Calculated properties

CrWVO6 (P-421m); MACE-MPA-0 (machine-learned potential); frequency of the lowest Γ-point optical mode (negative values denote imaginary frequencies) 89.58 1/cm
LiNa5S6 (Amm2), at 0.5 GPa; DFT (PBE); frequency of the lowest Γ-point optical mode (negative values denote imaginary frequencies) -64.55 1/cm
ordered Sn0.1Si0.4Ge0.5 (Cm); SevenNet-l3i5 (machine-learned potential); frequency of the lowest Γ-point optical mode (negative values denote imaginary frequencies) 61.78 1/cm
Al2ScInO6 (P21/c); DFT (PBEsol); frequency of the lowest Γ-point optical mode (negative values denote imaginary frequencies) -92.09 1/cm
Nb3Hf4 (Imm2); PET-OMat-S (machine-learned potential); frequency of the lowest Γ-point optical mode (negative values denote imaginary frequencies) -72.40 1/cm
HgAgN (P-6m2); DFT (PBEsol); frequency of the lowest Γ-point optical mode (negative values denote imaginary frequencies) 51.74 1/cm
ordered Rb0.5Li0.5TaO3 (R32); MACE-MPA-0 (machine-learned potential); frequency of the lowest Γ-point optical mode (negative values denote imaginary frequencies) -202.7 1/cm
HfZr3O8 (P-42m); DFT (PBEsol); frequency of the lowest Γ-point optical mode (negative values denote imaginary frequencies) 98.50 1/cm; orientationally averaged electronic relative permittivity ε_r,∞ 5.482; direction-averaged n(0) 2.341; birefringence n_∥ − n_⊥ relative to the optic axis -0.120
ordered Sc0.5In0.5N (P4/mmm), uniaxial [001] strain of +1%; PBE+D3(BJ)-ATM; frequency of the lowest Γ-point optical mode (negative values denote imaginary frequencies) 150.2 1/cm
ordered W0.25Mo0.75S1.25Se0.75 (Pm), under +4.5% shear between [010] and [001]; GFN1-xTB (tight binding) (remark: doubtful: it relaxed to a cell whose proportions differ from the given one's by over 8%); frequency of the lowest Γ-point optical mode (negative values denote imaginary frequencies) 18.73 1/cm
CdZnSeTe (P3m1), +2.4% uniaxial strain along [11-20], other dimensions held; DFT (PBEsol); frequency of the lowest Γ-point optical mode (negative values denote imaginary frequencies) 35.05 1/cm
BAs (P63/mmc); rev-vdW-DF2; frequency of the lowest Γ-point optical mode (negative values denote imaginary frequencies) 31.44 1/cm
VMnC2 (Amm2); PET-OMat-S (machine-learned potential); frequency of the lowest Γ-point optical mode (negative values denote imaginary frequencies) 180.2 1/cm
BaSrTi2O6 (Amm2); rigid-ion Morse (force field) (remark: doubtful); frequency of the lowest Γ-point optical mode (negative values denote imaginary frequencies) 117.6 1/cm
HgCdSTe (R3m); Stillinger-Weber (force field); frequency of the lowest Γ-point optical mode (negative values denote imaginary frequencies) 34.47 1/cm
GeHfO4 (P321); MACE-MPA-0 (machine-learned potential); frequency of the lowest Γ-point optical mode (negative values denote imaginary frequencies) -34.50 1/cm